Calculations on an H atom (of a hydroxyl; nearest O at 0.976 and 2.20 Å; its O has Zn at 2.01 Å (which has 5 O), Zn at 2.05 Å (4 O), Zn at 2.12 Å (5 O)) at an O vacancy holding two H (charge +2; as one H on metal and a hydroxyl; the missing O was bonded to 4 Zn; nearest metals Zn at 2.0 Å, Zn at 2.3 Å, Zn at 2.3 Å, Zn at 2.3 Å and Zn at 3.5 Å) in amorphous In-Ga-Zn oxide (In:Ga:Zn = 1:1:4) with LAK on r²SCAN geometries (remark: such values missed their lab check, which had only other elements; a learned potential made the glass) yield a quadrupole coupling C_Q of ²H of 0.267 MHz and a field-gradient asymmetry η of 0.04. Calculations on an H atom (neighbours Zn at 1.63 Å (which has 3 O), Ga at 1.77 Å (5 O); nearest O at 2.52 and 2.61 Å) at an O vacancy holding one H (charge -1; as H on metal; the missing O was bonded to 1 In, 1 Ga and 2 Zn; nearest metals Ga at 1.5 Å, Zn at 1.9 Å, Zn at 2.6 Å, In at 2.7 Å and Ga at 3.6 Å) in amorphous In-Ga-Zn-O (In:Ga:Zn = 1:3:2) with r2SCAN meta-GGA (remark: such values missed their lab check, which had only other elements; a learned potential made the glass; it may ionize in a larger cell; metals trap two of the electrons, and in HSE06 such forms are almost never as stable as charge +1) yield a quadrupole coupling C_Q of ²H of 0.069 MHz and a field-gradient asymmetry η of 0.27. Calculations on an H atom (neighbours Ga at 1.53 Å (which has 3 O); nearest O at 2.42 and 2.52 Å) at an O vacancy holding two H (charge 0; as two H on metals; the missing O was bonded to 1 In and 2 Ga; nearest metals Ga at 1.8 Å, In at 2.2 Å, Ga at 2.5 Å, Ga at 2.9 Å and Ga at 3.5 Å) in amorphous indium gallium oxide with an atomic In:Ga ratio of 3:1 with r2SCAN meta-GGA (remark: such values missed their lab check, which had only other elements; a learned potential made the glass) yield a quadrupole coupling C_Q of ²H of 0.079 MHz and a field-gradient asymmetry η of 0.06. With LAK on r²SCAN geometries, we obtain for an H atom (of a hydroxyl; nearest O at 0.973 and 2.15 Å; its O has Zn at 1.98 Å (which has 5 O), In at 2.23 Å (5 O), In at 2.38 Å (6 O)) at interstitial H (charge -1; as a hydroxyl; nearest metals Zn at 2.4 Å, In at 2.6 Å, In at 2.6 Å, In at 3.0 Å and In at 3.0 Å) in amorphous In-Ga-Zn-O (In:Ga:Zn = 4:2:3) (remark: such values missed their lab check, which had only other elements; a learned potential made the glass; it may ionize in a larger cell; metals trap two of the electrons, and in HSE06 such forms are almost never as stable as charge +1; includes a lasting rearrangement of the glass) a quadrupole coupling C_Q of ²H of 0.279 MHz and a field-gradient asymmetry η of 0.07.